HSE06 + SOC gives CsCl-type cadmium monoxide an intrinsic carrier density at 300 K of 3.4e+19 per cm³, an intrinsic carrier density at 600 K of 5.1e+19 per cm³ and an intrinsic carrier density at 900 K of 7.6e+19 per cm³.
r²SCAN + SOC gives Sr3SnTe4 [P4/mmm] (remark: The undoped crystal's own electrons and holes change the coefficient by 10 μV/K or more up to 10¹⁸ per cm³ at 900 K, and the second set's often at heavier doping and lower temperature too. Those values hang on the gap, and on giving electrons and holes the same relaxation time. r2SCAN usually makes a gap too narrow. HSE06 gives these bands a gap of 1.06 eV) an intrinsic carrier density at 600 K of 8.2e+15 per cm³ and an intrinsic carrier density at 900 K of 2.6e+17 per cm³.
HSE06 + SOC gives BeZnSi2P4 [I-4] an intrinsic carrier density at 900 K of 6e+14 per cm³.
HSE06 + SOC predicts that HgCd2Te3 [Cc] has an intrinsic carrier density at 600 K of 7.2e+15 per cm³ and an intrinsic carrier density at 900 K of 1.5e+17 per cm³.
HSE06 + SOC predicts that BaSr3Si2 [Pmc21, orthorhombic] has an intrinsic carrier density at 300 K of 1.4e+14 per cm³, an intrinsic carrier density at 600 K of 1.1e+17 per cm³ and an intrinsic carrier density at 900 K of 1.8e+18 per cm³.
r²SCAN + SOC predicts that NdPdAs [P63/mmc, hexagonal] (remark: The undoped crystal's own electrons and holes change the coefficient by 10 μV/K or more up to 10²⁰ per cm³ at 300 K, up to 10²¹ at 600 K and up to 10²¹ at 900 K, and the second set's often at heavier doping and lower temperature too. Those values, of which some even have their sign reversed, hang on the overlap, and on giving electrons and holes the same relaxation time. r2SCAN can close a real gap. In the DFT code and without spin-orbit coupling, HSE06 gives these bands no gap) has an intrinsic carrier density at 300 K of 6.8e+20 per cm³, an intrinsic carrier density at 600 K of 7.6e+20 per cm³ and an intrinsic carrier density at 900 K of 8.8e+20 per cm³.
r²SCAN + SOC gives CoSc7Br12 [R-3] (remark: The undoped crystal's own electrons and holes change the coefficient by 10 μV/K or more up to 10¹⁹ per cm³ at 300 K, up to 10²¹ at 600 K and up to 10²¹ at 900 K, and the second set's often at heavier doping and lower temperature too. Those values hang on the gap, and on giving electrons and holes the same relaxation time. r2SCAN usually makes a gap too narrow. HSE06 gives these bands a gap of 0.64 eV) an intrinsic carrier density at 300 K of 1.2e+19 per cm³, an intrinsic carrier density at 600 K of 2.2e+20 per cm³ and an intrinsic carrier density at 900 K of 6.2e+20 per cm³.
r²SCAN + SOC predicts that AgHg2InTe4 [I-42m, tetragonal] (remark: The undoped crystal's own electrons and holes change the coefficient by 10 μV/K or more up to 10¹⁹ per cm³ at 300 K, up to 10¹⁹ at 600 K and up to 10²⁰ at 900 K, and the second set's often at heavier doping and lower temperature too. Those values, of which some even have their sign reversed, hang on the gap, and on giving electrons and holes the same relaxation time. r2SCAN usually makes a gap too narrow. HSE06 gives these bands a gap of 0.25 eV) has an intrinsic carrier density at 300 K of 6.7e+17 per cm³, an intrinsic carrier density at 600 K of 2.8e+18 per cm³ and an intrinsic carrier density at 900 K of 6.9e+18 per cm³.
HSE06 + SOC gives SrYAgTe2S [Cmcm] an intrinsic carrier density at 900 K of 9.2e+15 per cm³.
HSE06 + SOC gives Sr5Bi3F [I4/mcm, tetragonal] an intrinsic carrier density at 300 K of 5e+17 per cm³, an intrinsic carrier density at 600 K of 2.7e+18 per cm³ and an intrinsic carrier density at 900 K of 8.3e+18 per cm³.
r²SCAN + SOC predicts that Ag3TaTe2Se2 [Cmm2, orthorhombic] has an intrinsic carrier density at 900 K of 2.4e+16 per cm³.
r²SCAN + SOC predicts that BaLaAuTe3 [Cmcm, orthorhombic] (remark: The undoped crystal's own electrons and holes change the coefficient by 10 μV/K or more up to 10¹⁸ per cm³ at 900 K, and the second set's often at heavier doping and lower temperature too. Those values hang on the gap, and on giving electrons and holes the same relaxation time. r2SCAN usually makes a gap too narrow. HSE06 gives these bands a gap of 1.17 eV) has an intrinsic carrier density at 600 K of 3.4e+15 per cm³ and an intrinsic carrier density at 900 K of 1.7e+17 per cm³.
HSE06 + SOC gives HfPdSi [Pnma, orthorhombic] an intrinsic carrier density at 300 K of 9.9e+19 per cm³, an intrinsic carrier density at 600 K of 1.4e+20 per cm³ and an intrinsic carrier density at 900 K of 2.2e+20 per cm³.
HSE06 + SOC gives Sn3SeS3 [P21/m, monoclinic] an intrinsic carrier density at 300 K of 2e+17 per cm³, an intrinsic carrier density at 600 K of 4.2e+18 per cm³ and an intrinsic carrier density at 900 K of 1.8e+19 per cm³.
HSE06 + SOC predicts that Ti2Ru3As2 [R3m, rhombohedral] has an intrinsic carrier density at 600 K of 1.2e+16 per cm³ and an intrinsic carrier density at 900 K of 5.2e+17 per cm³.
r²SCAN + SOC predicts that Cd4ZnTe5 [R3m, rhombohedral] (remark: The undoped crystal's own electrons and holes change the coefficient by 10 μV/K or more up to 10¹⁸ per cm³ at 900 K, and the second set's often at heavier doping and lower temperature too. Those values hang on the gap, and on giving electrons and holes the same relaxation time. r2SCAN usually makes a gap too narrow. HSE06 gives these bands a gap of 1.28 eV) has an intrinsic carrier density at 600 K of 1.2e+15 per cm³ and an intrinsic carrier density at 900 K of 5.3e+16 per cm³.